First-principles data

Crystal, Symmetry, Theory, Result
Mn2AlC, P63/mmc, DFT-r2SCAN, theoretical density 5.47 g/cm^3; energy above the lowest-energy combination of other phases -6 meV atom⁻¹; energy of cohesion 4.62 eV/atom; N(EF) 0.33 per eV per atom
Ta7Nb3C5P6, P2/m, DFT-r2SCAN, formation energy per atom -0.8 eV/atom
Al7La7BaLi16SiO32, "I-4, #82", DFT-HSE06, theoretical density 4.46 g/cm^3; energy above the lowest-energy combination of other phases 34 meV atom⁻¹
BaMgSbF, P4/nmm, DFT-r2SCAN, formation energy per atom -2.2 eV/atom